Computed values

Crystal  System  Theory  Remark  Result
a-SiO$_{2}$ (4.1 OH/nm²)  reaction C6H6O3P* + H* → PhPO3H2 at a full inhibitor layer of phenylphosphonic acid (bound by PhPO3H2 + OH* → PC6H6O3* + H2O; 3.4 per nm²), supercell area of 1.45 nm²  r2SCAN+rVV10  one patch of a glass that a learned potential made; the saddle may be that of another motion; the slab has a lower form  Bader charge of the reacting Si atom at the transition state 3.31 e; Bader charge of the reacting H atom at the transition state 0.62 e
β-Si$_{3}$N$_{4}$(0001) covered with Cl (6.0 nm⁻²) and NH (6.0 nm⁻²)  reaction Cl* + Hf(NMe2)4 → NMe2* + HfCl(NMe2)3 (Hf(NMe2)4 = tetrakis(dimethylamido)hafnium), supercell area of 1.50 nm²  r2SCAN+rVV10  -  Bader charge of the reacting Si atom at the transition state 3.05 e; Bader charge of the reacting Cl atom at the transition state -0.75 e; Bader charge of the reacting Hf atom at the transition state 2.40 e; Bader charge of the reacting N atom at the transition state -1.23 e
(0001)-oriented 4H-SiC whose topmost Si atoms each carry one chemisorbed H  reaction Ru(dmbd)(CO)3 → Ru(dmbd)(CO)2* + CO (Ru(dmbd)(CO)3 = tricarbonyl(2,3-dimethylbutadiene)ruthenium), supercell area of 0.98 nm²  r2SCAN+rVV10  on the hexagonally stacked one of this polytype's two terraces  Bader charge of the reacting Si atom at the transition state 2.86 e; Bader charge of the reacting H atom at the transition state -0.69 e; Bader charge of the reacting Ru atom at the transition state 0.77 e; Bader charge of the reacting C atom at the transition state 1.15 e
clean (100)-oriented TiN surface  reaction C3H7Cl2Si* + H2 → C3H8Cl2Si + H* at a full inhibitor layer of trichloro(propyl)silane (bound by Si(nPr)Cl3 → SiC3H7Cl2* + Cl*; 1.7 per nm²), supercell area of 1.78 nm²  r2SCAN+rVV10  -  Bader charge of the reacting Si atom at the transition state 2.27 e
clean (111) surface of copper  reaction SiH3(NSi2H6) → SiH3* + NSi2H6* at a full inhibitor layer of aniline (bound by aniline → C6H6N* + ½ H2; 5.4 per nm²), less one molecule per cell,, supercell area of 1.48 nm²  r2SCAN+rVV10  the inhibitors move aside, over an unknown barrier  Bader charge of the reacting Si atom at the transition state 2.85 e; Bader charge of the reacting N atom at the transition state -2.19 e
clean (0001) surface of cobalt  reaction Si(nPr)(OMe)3 → Si(nPr)(OMe)2* + OMe* (Si(nPr)(OMe)3 = trimethoxy(propyl)silane), supercell area of 1.47 nm²  r2SCAN+rVV10  -  Bader charge of the reacting Si atom at the transition state 2.31 e; Bader charge of the reacting O atom at the transition state -1.20 e
clean (0001) surface of ruthenium  reaction Si(NCO)4 → Si(NCO)3* + NCO* at a full inhibitor layer of (dimethylamino)trimethylsilane (bound by SiMe3(NMe2) → SiC5H14N* + ½ H2; 1.9 per nm²), less one molecule per cell,, supercell area of 1.57 nm²  r2SCAN+rVV10  an unconfirmed saddle  Bader charge of the reacting Si atom at the transition state 2.73 e; Bader charge of the reacting N atom at the transition state -1.24 e
clean (110) surface of tungsten  reaction SiH3(NSi2H6) → SiH2(NSi2H6)* + H* at a full inhibitor layer of butanethiol (bound by BuSH → C4H9S* + ½ H2; 6.1 per nm²), less one molecule per cell,, supercell area of 1.48 nm²  r2SCAN+rVV10  other bonds change too; the reference layer relaxed to a lower form  Bader charge of the reacting Si atom at the transition state 1.05 e; Bader charge of the reacting H atom at the transition state -0.45 e